DFT results

Within TASK on r²SCAN geometries, β-Ga2O3 (C2/m) with Ta on 8.33% of the Ga sites (3.2×10²¹ cm⁻³) (periodic array of neutral dopants, site beside 6 O, at the undoped r2SCAN lattice, no spin-orbit coupling) (remark: not checked against measurements; dopant states pin the Fermi level, so the carrier count is an estimate) is found to have a band velocity relative to the undoped band's (corrected for the array's band folding, conduction band, at the level that 0.5 electrons per dopant would reach) of 0.95, a spectral weight kept by the unfolded band (conduction band, at the level that 0.5 electrons per dopant would reach) of 86 %, a share of the band on Ta (conduction band, at the level that 0.5 electrons per dopant would reach) of 7.3 % and a share of the band on the replaced atom before doping (conduction band, at the level that 0.5 electrons per dopant would reach) of 4.2 %.

Si (Fd-3m) with Al on 1.85% of the Si sites (9.2×10²⁰ cm⁻³) (periodic array of neutral dopants, at the undoped r2SCAN lattice, no spin-orbit coupling) was studied in LAK on r²SCAN geometries (remark: not checked against measurements), where its carrier group velocity at the Fermi surface divided by that of the pristine host band, corrected for the array's zone folding equals 0.96, its retained spectral weight (unfolded band, Fermi surface) equals 83 %, its Al-projected weight of the band at E$_{F}$ equals 6.1 % and its replaced-atom character of the undoped band at the Fermi surface equals 1.9 %.

c-Si (Fd-3m) containing 1.5×10²¹ Tl atoms per cm³ on lattice sites (3.12 at.%) (neutral dopants in a periodic supercell, undoped r2SCAN lattice parameters, without SOC) was studied in LAK on r²SCAN geometries (remark: not checked against measurements; the mass is rough, as the band is strongly mixed), where its carrier group velocity at the Fermi surface divided by that of the pristine host band, corrected for the array's zone folding equals 0.99.

Si$_{3}$Ge (P-4m2) with a substitutional Sn concentration of 2.5×10²⁰/cm³ (0.694% of Si lattice sites) (ordered alloy, periodic array of neutral dopants, site beside 2 Si and 2 Ge, at the undoped r2SCAN lattice, site symmetry mm2, no spin-orbit coupling) was studied in LAK on r²SCAN geometries (remark: not checked against measurements; another form is close in energy, and other methods may prefer it), where its CB group velocity divided by that of the pristine host, corrected for supercell folding and taken at the level one electron per impurity atom would reach equals 1, its unfolded CB spectral weight at E$_{F}$ assuming 1 e⁻ per dopant equals 100 %, its Sn-derived fraction of the conduction band (CB) at the nominal Fermi level for one electron per impurity equals 0.6 % and its wavefunction weight of the undoped conduction band on the replaced atom, at the nominal Fermi level for one electron per impurity atom equals 0.5 %.

ZnO (space group P6_3mc) doped with 8.8×10²⁰ cm⁻³ of Al replacing 2.08% of the Zn atoms (neutral dopants in a periodic supercell, undoped r2SCAN lattice parameters, without SOC) was studied in TASK on r²SCAN geometries (remark: not checked against measurements), where its carrier group velocity at the Fermi surface divided by that of the pristine host band, corrected for the array's zone folding equals 1, its retained spectral weight (unfolded band, Fermi surface) equals 99 %, its Al-projected weight of the band at E$_{F}$ equals 0.4 % and its replaced-atom character of the undoped band at the Fermi surface equals 1.0 %.

Ga-site-doped InGaZnO$_{4}$ (R3m, Zr/(Zr + Ga) = 6.25 at.%, N_Zr = 7.7×10²⁰ cm⁻³) (ordered uncharged dopants in a crystal with separate gallium and zinc layers, r2SCAN-optimized lattice of the undoped material, spin-orbit effects ignored) was studied in r2SCAN (remark: not checked against measurements), where its carrier group velocity at the Fermi surface divided by that of the pristine host band, corrected for the array's zone folding equals 0.98, its retained spectral weight (unfolded band, Fermi surface) equals 98 %, its Zr-projected weight of the band at E$_{F}$ equals 0.4 % and its replaced-atom character of the undoped band at the Fermi surface equals 1.0 %.

SiGe:N (F-43m, [N] = 1.5×10²¹ cm⁻³, 6.25% of the Si sublattice) (periodically doped ordered alloy, neutral impurities, r2SCAN cell parameters from before doping, excluding SOC) was studied in r2SCAN (remark: not checked against measurements), where its CB group velocity divided by that of the pristine host, corrected for supercell folding and taken at the level one electron per impurity atom would reach equals 0.86, its unfolded CB spectral weight at E$_{F}$ assuming 1 e⁻ per dopant equals 66 %, its N-derived fraction of the conduction band (CB) at the nominal Fermi level for one electron per impurity equals 8.6 % and its wavefunction weight of the undoped conduction band on the replaced atom, at the nominal Fermi level for one electron per impurity atom equals 3.0 %.

Within TASK on r²SCAN geometries, SiC (polytype 3C, space group F-43m, dopant P, C-site dopant occupancy 3.7%, concentration 1.8×10²¹ cm⁻³) (neutral dopants in a periodic supercell, undoped r2SCAN lattice parameters, without SOC) (remark: not checked against measurements) is found to have a carrier group velocity at the Fermi surface divided by that of the pristine host band, corrected for the array's zone folding of 0.99, a retained spectral weight (unfolded band, Fermi surface) of 96 %, a P-projected weight of the band at E$_{F}$ of 3.8 % and a replaced-atom character of the undoped band at the Fermi surface of 1.1 %.